Simulation summary

When SiCO4 [Cc] is calculated with PBE (remark: doubtful), the electron effective mass is 1.35 m_0.
When anti-CdI2-type dititanium oxide is calculated with PBE, the atomic volume is 12 Å³/atom.
We ran LDA on In2Ga3AlN6 [Cm] (remark: doubtful: it includes the strain energy of another functional's geometry) and found that its formation energy from the elements is -0.6 eV atom⁻¹.
We ran LDA on ordered HfTe1.5S1.5 [Pm] and found that its DOS near E_F (about ±0.2 eV) is 0.215 states/eV per atom.
We ran PBE on AlScInN3 [Imm2] and found that its cell parameter a is 3.125 Å, its unit-cell edge length b is 4.516 Å, its lattice constant c is 9.388 Å, its ρ is 5.734 g/cc, its average nearest-neighbor distance ⟨d_NN⟩ is 2.141 Å and its mean interatomic distance between aluminum and its 6 nearest neighbouring atoms is 2.154 Å.
When ordered Hf0.5Zr0.5Si0.5Ge0.5O4 [I-4m2] is calculated with PBEsol, the formation energy from the elements is -3.0 eV atom⁻¹.
We ran PBE+rVV10L on a neutral V(O) center (site 4 of 4) in ordered ZrGe0.5Si0.5O4 [Cmm2] (24-atom supercell, elemental reference states) (remark: doubtful: it includes the strain energy of another functional's geometry) and found that its formation energy is 4.5 eV.
When a neutral Nb vacancy in TaNbCo4 [F-43m] (24-atom cell, from the pure elements) is calculated with SevenNet-l3i5 (machine-learned potential), the formation energy is 2.4 eV.
We ran PBE on β-mercury sulfide and found that its formation energy from the elements is -0.2 eV atom⁻¹. Experiment gives HgS (F-43m) a formation enthalpy of -53.56 kJ/mol (black, 298 K).
When simple cubic germanium(001) surface (thickness t = 16.3 Å) is calculated with LDA, the specific surface energy is 0.6 J m-2. Experimentally, Ge (Fd-3m) has a surface energy of 1.06 J/m² ({111} implied).
When rock salt magnesium selenide(110) surface [Fm-3m] (thickness t = 7.8 Å) is calculated with PBEsol, the conduction band minimum below the vacuum level is 4.1 eV.
We ran PBEsol on PtNiTe2 [R3m] and found that its cell parameter a is 3.892 Å, its lattice constant c is 19.09 Å, its ρ is 10.13 g/cc, its average nearest-neighbor distance ⟨d_NN⟩ is 2.545 Å and its shortest interatomic contact is 2.494 Å.